Calculations on anatase TiO2 ((101) film at +1% biaxial strain, space group C2/m, the ideal anatase cell's axes) with PBEsol on r2SCAN+rVV10 geometries (remark: not checked against measurements) yield an average BEC of Ti along a of 6.65 e, an average Z*bb(Ti) of 6.43 e, a mean Ti Born charge Z* parallel to the c axis of 5.73 e, an average BEC of O along a of -3.32 e, an average Z*bb(O) of -3.21 e and a mean O Born charge Z* parallel to the c axis of -2.87 e.
With PBEsol on r2SCAN+rVV10 geometries, we obtain for perovskite SrTiO3 with 1 Sr replaced by La and 1 Ti by Al in a supercell of 4 formula units (lowest arrangement found, (110) film at -2% biaxial strain, space group Pm, pseudocubic axes a ≤ b) (remark: not checked against measurements; for one orientation of the dopants; its symmetry isn't settled) an average BEC of Ti along a of 6.47 e, an average Z*bb(Ti) of 6.47 e, a mean Ti Born charge Z* parallel to the c axis of 6.52 e, an average BEC of Al along a of 3.87 e, an average Z*bb(Al) of 3.87 e and a mean Al Born charge Z* parallel to the c axis of 3.92 e.